Within r²SCAN, LaMg2Ir2 (I4/mmm) is found to have an average Bader volume per La atom of 21.6 Å3, an average Bader volume per Mg atom of 6.3 Å3 and an average Bader volume per Ir atom of 34.6 Å3.